DFT results

| Formula | Space group | Functional | Calculated bandgap energy [eV] |
|---|---|---|---|
| trigonal Bi3TeS2 | P-3m1 | HSE | 0.00 |